Calculated properties

HSE12 predicts that LaEuPo₂ in P4/mmm has a density of states N(E) averaged over approximately E_F ± 0.4 eV of 0.323 states/eV per atom, a spin polarisation of the electronic states near the Fermi level of 2.92 % and a largest single-site spin moment (m_max) of 7.002 μ_B.
r2SCAN+rVV10 gives Nb₅RuCN₅ in P3m1 a density of states N(E) averaged over approximately E_F ± 0.4 eV of 0.522 states/eV per atom.
PBEsol gives Ti₆Nb₄CoPd in I4/mmm a density of states N(E) averaged over approximately E_F ± 0.4 eV of 1.258 states/eV per atom, a highest phonon frequency at q = 0 for the cell used in the calculation of 271.6 cm^-1 and a mixing energy relative to Ti₃Nb₂Pd and Ti₃Nb₂Co in the P4/mmm structure of 17.12 meV atom⁻¹.
LDA gives Ni₄Mg₂In₅Sn in P4̄2m a density of states N(E) averaged over approximately E_F ± 0.4 eV of 0.473 states/eV per atom and a mixing energy relative to Ni₄Mg₃In₅ and Ni₄In₅Sn₃ in the P4̄3m structure of -3.157 meV atom⁻¹.
HSE06 gives Ba₃La₃AlGa₂Si₃ in C2 (lattice fixed to that of Ca₃La₃AlGa₂Si₃) a density of states N(E) averaged over approximately E_F ± 0.4 eV of 0.429 states/eV per atom.
HSE12s predicts that Ti₃MoCuNi in I4/mmm (ε_biax = +2% in the (110) plane) has a density of states N(E) averaged over approximately E_F ± 0.4 eV of 0.815 states/eV per atom, a strain energy of 6.440 meV atom⁻¹ and a mean biaxial stress (tension positive) of 3.491 GPa.
BEEF-vdW gives Sr3Zn in P4/mmm a density of states N(E) averaged over approximately E_F ± 0.4 eV of 1.054 states/eV per atom.
HSE06 predicts that Mn₃AgN in P4̄m2 has a density of states N(E) averaged over approximately E_F ± 0.4 eV of 0.328 states/eV per atom and a largest single-site spin moment (m_max) of 3.953 μ_B. Experimentally, Mn3AgN (Pm-3m) has an ordered moment of 3.1 μB (for Mn).
WC predicts that Zr2VW in R-3m has a density of states N(E) averaged over approximately E_F ± 0.4 eV of 1.329 states/eV per atom and a largest single-site spin moment (m_max) of 2.119 μ_B.
PBEsol gives La₂ScInN in P4/mmm a density of states N(E) averaged over approximately E_F ± 0.4 eV of 0.765 states/eV per atom and a highest phonon frequency at q = 0 for the cell used in the calculation of 380.0 cm^-1.
TM predicts that ordered Ba₀.₅Ca₀.₅NbB₄ in Immm has a density of states N(E) averaged over approximately E_F ± 0.4 eV of 0.271 states/eV per atom.
r²SCAN gives ordered Ta₀.₅Nb₀.₅Mo₄ in P1̄ a density of states N(E) averaged over approximately E_F ± 0.4 eV of 0.483 states/eV per atom, a highest phonon frequency at q = 0 for the cell used in the calculation of 266.8 cm^-1 and a mixing energy relative to TaMo₄ and NbMo₄ in the I4/m structure of 0.021 meV atom⁻¹.